Calculated properties

According to MACE-MPA-0 (machine-learned potential), NiRhLaSi2 (I-4m2, no. 119) has a mean atomic volume of 17 Å³ per atom.
At the r²SCAN+D3(BJ) level, a sheet of TaSnSSe3 (Pm) (1 layer) shows an enthalpy of formation of -0.6 eV/atom.